Crystal & Symmetry & System & Method & Result \\
\hline
SnVS4 & #65 & at 3 GPa & DFT (PBEsol) & lattice constant a 7.929 Å; lattice constant b 7.967 Å; lattice constant c 3.709 Å; density 4.222 g/cm³; mean distance to the nearest neighbour 2.350 Å; shortest distance from Sn to its first shell of neighbours 2.500 Å \\
ordered In0.5Ga0.5P & #115 & on the lattice of InGaAs2 & DFT (PBEsol) & lowest optical phonon at the zone centre (negative if imaginary) 85.04 cm⁻¹ \\
ZnCdMg2O4 & #123 & - & DFT-LDA & shear modulus (Hill average) 92.10 GPa; Young's modulus (Hill average) 235.7 GPa; elastic constant C11 301.9 GPa; elastic constant C12 121.4 GPa; elastic constant C13 114.8 GPa \\
Ga3As2Sb & #44 & on the lattice of In3As2Sb & DFT (PBEsol) & bulk modulus 19 GPa \\